DFT results

Crystal, Case, Theory, Remark, Result
reaction RuF2(CO)(g) + e⁻ → RuF2⁻(g) + CO⁺(g) + e⁻, -, r2SCAN-D4//ωB97X-D3(BJ), not checked against measurements, thermochemical threshold E_th(0 K) 13.44 eV
vacant oxygen site to which H and F have been added near the boundary between an amorphous SiO2 film and the underlying amorphous InGaZnO4 (model #2), 1.2 Å from interface 1 on the amorphous InGaZnO4 side, HISS, one site in one model; the defect moves or rebonds away from this site; a nearby site is lower; a lower structure may be missing; not checked against measurements, binding energy (positive if bound) relative to a free H atom and a free F atom (charge +2 before and after) 6.99 eV; binding energy (positive if bound) relative to a free H atom and a free F atom (Fermi level at the VBM of amorphous InGaZnO4) 6.99 eV; binding energy (positive if bound) relative to a free H atom and a free F atom (Fermi level at mid-gap of amorphous InGaZnO4) 6.99 eV
H interstitial in amorphous In-Zn-O (In:Zn = 1:3), "sample #1, 153 atoms", HSE06 (relaxed in HSE06), "a learned potential made the glass; the activation energy is too high, to judge by measurements", "long-range migration barrier from the lowest-energy site, charge state +1 1.23 eV"
amorphous Al2O3 with 7.2 F/nm², "reaction Al* + 3 F* + 2 Hhfac(g) → Al vacancy + AlF(hfac)2(g) + 2 HF(g) at a top Al atom (originally bonded to 2 O and 2 F), 1.11 nm² surface cell", r2SCAN+rVV10, "this method missed its lab check on which materials etch; one patch of a glass that a learned potential made; the surface is metastable, as it has a lower form", ΔE_overall per atom removed 2.25 eV
"TiO2(101) (anatase, initially bare) after HF adsorption to a surface coverage of 7.8 per square nanometer", 1.16 nm² surface cell, RPBE//r2SCAN+rVV10, "a rebuilt layer, which a real surface needn't reach", "shift of the vacuum level from the unmodified surface, relative to the potential deep in the slab 0.37 eV"
gas-phase dissociative electron attachment e⁻ + MoOCl(OEt) → MoOCl + OEt⁻, -, B2GP-PLYP-D3(BJ)//ωB97X-D3(BJ), not checked against measurements, thermochemical threshold E_th(0 K) 2.63 eV
"AlN(10-10), with one OH on each top Al and one H on each top N, after adsorbing 8.6 HCl per nm²", 0.93 nm² surface cell, r2SCAN+rVV10, "a rebuilt layer, which a real surface needn't reach; the starting surface has a lower form", mean Bader charge (added Cl held by hydrogen bonds alone) -0.75 e
the gas-phase reaction Al(CH3CH(CH3)O)(CH3)2 + SiH3OSiOSiH3 → Al(Si(CH3)(OSiH3)2)(CH3CH(CH3)O)(CH3), "second reactant: a molecular model of a twofold Si, which is a silylene; surface modeled: silica", PBE0-D3(BJ)//ωB97X-D3(BJ), not checked against measurements, activation enthalpy at 298 K relative to the separated reactants on the singlet surface -46.6 kJ/mol
SiO2 on Si(001) (model 2), "O atom (bonded to 2 Si at 1.61 to 1.66 Å with an angle of 148°; 3.4 Å from the defect's centre; 1.3 Å into the amorphous SiO2 from the interface) at a Si dangling bond (backed by three Si, a model of the Pb1 centre) (charge -1; 0.9 Å into the Si from the interface) in a stack", PBEsol ΔSCF on HSE06 geometries, atoms' shifts narrowly missed their lab check; one small model of the interface, "O 1s core-level shift (CLS) referenced to the same atom in the defect-free cell -0.65 eV; O 1s binding-energy shift excluding final-state screening, vs. the same atom with no defect -0.60 eV; final-state (screening) contribution to the O 1s binding energy shift relative to the same atom in the defect-free structure -0.05 eV"
gas-phase formation of Rh(SiHCl2)(CO)2 and HCl from RhCl(CO)2 and SiH2Cl2 by silylation, -, transition-state theory with Eckart tunneling on ωB97M-V//ωB97X-D3(BJ), not checked against measurements; a lower saddle may exist, log10 of the high-pressure-limit rate constant (cm³ molecule⁻¹ s⁻¹) at 100 °C -15.0; log10 of the high-pressure-limit rate constant (cm³ molecule⁻¹ s⁻¹) at 200 °C -14.9; log10 of the high-pressure-limit rate constant (cm³ molecule⁻¹ s⁻¹) at 300 °C -14.8; log10 of the high-pressure-limit rate constant (cm³ molecule⁻¹ s⁻¹) at 400 °C -14.7
reaction SiCl* → Cl* + Si* on Si-terminated hexagonal MoSi2(10-11), -, harmonic transition-state theory on rev-vdW-DF2, this method missed its lab check on barriers, "log10(k_1/s⁻¹), forward step, T = 200 °C 5.3; log10(k_1/s⁻¹), forward step, T = 300 °C 6.5; log10(k_1/s⁻¹), forward step, T = 400 °C 7.4; log10 of the reverse reaction rate per site in s⁻¹ at unit coverages and 300 °C 5.3"
bare monoclinic ZrO2(-111) slab, "etch step F2(g) → F (on 1 O and 1 Zr) + F (on 1 Zr) (F2 breaking its F-F bond), 1.33 nm² surface cell", rev-vdW-DF2//r2SCAN+rVV10, not checked against measurements, ΔE_rxn from isolated reactants to product -2.26 eV